| formula | space group | system | method | remark | result |
|---|---|---|---|---|---|
| bare InAs(110) | - | etch step HCl(g) → Cl (on 1 In) + H (on 1 As) (HCl splitting its H-Cl bond, starting over In and As), 1.57 nm² cell | HSE06-D3(BJ)//r2SCAN+rVV10 | its k-points omit Γ, so the gap may be too wide | calculated initial thin-slab band gap including surface states 1.99 eV; E_HOMO (slab, before reaction, vs. vacuum) -5.54 eV; lowest unoccupied orbital energy of the initial slab on the absolute vacuum scale -3.55 eV; calculated Eg of the thin slab at the TS, surface states included 2.01 eV; calculated thin-slab band gap including surface states with the products adsorbed 1.99 eV |
| polar orthorhombic (Pca21) ZrO2 with Gd on 12.5% of the cation sites and F on 6.25% of the anion sites | - | stress-free, one quasi-random Zr28Gd4O60F4 cell, uniform polarization reversal with oxygen crossing the cation planes, through Pbcm | r2SCAN+rVV10 | 4f levels left out | transition-state volume per cation 34.17 Å3; calculated E_gap (at the transition state) 4.35 eV |
| 4H-silicon carbide | P63mc | W substituting for C (W_C), 4H polytype, hexagonal (h) C site, charge +3, 1 unpaired electron, W relaxed off the site, like an interstitial beside a vacancy | r2SCAN meta-GGA | - | tungsten–carbon separation for the 3rd to 4th closest C atoms in the combined coordination environment of W and its starting site 2.40 Å; stretching constant k(W–C) for the 3rd–4th nearest C among atoms neighboring W or its starting site 3.3 eV/Å²; distance r(W–Si) to the 4th–5th closest Si (counting the neighbours of W and those of its starting position) 2.46 Å; W–Si bond-stretching force constant (4th to 5th closest Si atoms among the neighbours of W and of its original site) 9.2 eV/Å²; tungsten–silicon separation for the 6th closest Si in the combined coordination environment of W and its unrelaxed site 3.50 Å; longitudinal spring constant between tungsten and its 6th nearest silicon atom among the neighbors of its relaxed and initial positions -2.2 eV/Å² |
| gallium(III) arsenide | - | Cr substituting for Ga (Cr_Ga), in its lowest form at each charge | HSE06 hybrid DFT | - | principal value of the isotropic elastic dipole tensor, P, for q = +1 and EF = E_VBM (positive = expansive) 0.7 eV |
| CH2C* → CH2* + C* on Al/Cu-terminated θ-CuAl2(101) | - | - | r2SCAN+rVV10//rev-vdW-DF2 | the same calculation in rev-vdW-DF2 missed its lab check; the surface itself rearranges | reaction barrier measured from the adsorbed reactant 1.68 eV |
| neighbouring Cd_B + V_N pair in unsupported monolayer h-BN | - | - | HSE06 hybrid DFT | the conduction band edge is a weakly bound state; such values missed their lab check | (+1/0) level's depth below the conduction band minimum 5.98 eV; (0/-1) level's depth below the conduction band minimum 0.95 eV |
| gaseous SnF4(OH2) | - | name: aquatetrafluorotin | G0W0@ωB97X-D3(BJ)//ωB97X-D3(BJ) | not checked against measurements | ionisation energy of occupied level 8, counted from the highest, degenerate levels grouped 21.6 eV; ionisation energy of occupied level 9, counted from the highest, degenerate levels grouped 35.1 eV; ionisation energy of occupied level 10, counted from the highest, degenerate levels grouped 36.0 eV; ionisation energy of occupied level 11, counted from the highest, degenerate levels grouped 36.7 eV |
| α-aluminium oxide | R-3c | Be substituting for Al (Be_Al), charge +1, spin 1, about C1 symmetry, nucleus: O with 4 Al at 1.87 to 2.03 Å, 2.48 Å from the atom with the most spin | PBEsol on HSE06 geometries | - | isotropic ¹⁷O hyperfine constant A_iso -5.42 MHz; axial component of the ¹⁷O hyperfine tensor, (A∥ − A_iso)/2 -12.6 MHz; nuclear quadrupole coupling constant of ¹⁷O -1.08 MHz; ∫(ρ↑ − ρ↓) dV over the atom's Voronoi cell 0.156 electrons |
| reaction Al(CH3CH(CH2)CH3)3* → Al(CH3CH(CH2)CH3)2* + CH3CH(CH2)CH3* on Al/Ni-terminated NiAl(110) precovered with 1.8 CH2CHCH2 per nm² | - | 1.64 nm² cell | optB88-vdW//rev-vdW-DF2 | the same calculation in rev-vdW-DF2 missed its lab check on clean surfaces' barriers; the barrier may be too high, as the path starts above the reactants' lowest state; the saddle has no imaginary mode on a rigid slab; the layer rearranges into a higher form than its reference, and a lower one may exist; the clean surface's value is doubtful | transition-state energy relative to that on the clean surface, both referenced to the gas phase 0.17 eV |
| m-HfO2(001)/a-SiO2 heterostructure | - | Hf atom (bonded to 6 O at 2.03 to 2.24 Å and 1 Si at 3.08 Å; 2.1 Å from the defect's centre; 1.0 Å into the monoclinic HfO2 from the interface) at an O vacancy (charge 0; 0.6 Å into the amorphous SiO2 from the interface) in a stack | HSE06 ΔSCF | atoms' shifts narrowly missed their lab check; one small model of the interface; the frozen core made Hf's shifts 21% too large in test molecules | Hf 4f XPS chemical shift from the mean line inside the monoclinic HfO2 layer of the defect-free stack 0.33 eV |
| gaseous AlH3(NCMe) | - | name: (acetonitrile)trihydridoaluminium | G0W0@ωB97X-D3(BJ)//ωB97X-D3(BJ) | not checked against measurements | ionisation energy of occupied level 2, counted from the highest, degenerate levels grouped 12.5 eV; ionisation energy of occupied level 3, counted from the highest, degenerate levels grouped 14.3 eV; ionisation energy of occupied level 4, counted from the highest, degenerate levels grouped 17.2 eV; ionisation energy of occupied level 5, counted from the highest, degenerate levels grouped 17.5 eV; ionisation energy of occupied level 6, counted from the highest, degenerate levels grouped 19.0 eV; ionisation energy of occupied level 7, counted from the highest, degenerate levels grouped 26.4 eV |
| N_O-F complex near the a-HfO2/a-In2O3 interface | - | 2.3 Å into the amorphous In2O3 from interface 1 | HSE06 hybrid DFT | one site in one model; includes a wider rearrangement of the stack; its depth differs with its charge; an unsure charge correction; not checked against measurements | binding energy with respect to atomic F (positive = exothermic binding), q = +6 → +6 4.30 eV |
| Mg substituted for one N atom 2.4 Å below the N-terminated ε-TaN(10-11) surface | - | Mg relaxes off the site | rev-vdW-DF2 | metastable, as the impurity lies over 1 eV lower away from the site | height of Mg relative to the top atomic plane of the clean surface -1.33 Å; off-center displacement of Mg 1.18 Å; nearest-neighbor Mg–N distance 2.07 Å; nearest-neighbor Mg–Ta distance 2.39 Å; Bader charge of the magnesium atom 1.45 e; largest atomic displacement in the host lattice 0.73 Å |
| Si_2Ge≡Ge• dangling bond with added F, near the SiO2/relaxed Si0.75Ge0.25(001) interface | - | 0.9 Å into the Si0.75Ge0.25 from interface 1 | HSE06 hybrid DFT | one site in one model | net spin polarization N↑ − N↓ in charge state 0 0.00 μ_B; distance from the F atom to its nearest bonded neighbor, Ge, in the 0 charge state 1.769 Å; IAO charge of the F atom, charge state 0 -0.54 e |
| clean Ge(100) surface with the p(2×2) buckled-dimer reconstruction | - | one impact of a neutral 50 eV Ar atom, incident along the normal, on a line that passes 0.78 Å from Ge 3.0 Å below the top and 1.28 Å from Ge 4.4 Å below the top, slab at 0 K | r2SCAN molecular dynamics | one trajectory, not a mean | final KE of the retained atoms (t = 692 fs) 8.94 eV; potential energy change at the end of the simulation (692 fs) 19.49 eV; energy transferred to the surrounding solid, modelled by damping, over the full 692 fs trajectory 20.70 eV |
| the aqueous conversion of [Hf(C4H3O6)(H2O)5]⁺ (dodecahedral, singlet, ligand bound by 1 alcohol O and 2 carboxyl O, protonated at alcohol O) to [Hf(C4H4O6)(OH)(H2O)4]⁺ (pentagonal bipyramidal, singlet, ligand bound by 1 alcohol O and 1 carboxyl O, protonated at alcohol O and carboxyl O) | - | balanced by liquid water; ligand, in any protonation state: L-tartrate | ωB97M-V/SMD//B3LYP-D4 with 12 explicit outer waters and a learned potential's vibrations | not checked against measurements; unsure by about 10 kJ/mol | standard free energy change ΔG° at 25 °C 27.0 kJ mol⁻¹ |